HSE06@PBE gives a (110) slab of rock-salt LiCl (film 7.2 angstroms in thickness) an ionization energy of 7.80 eV.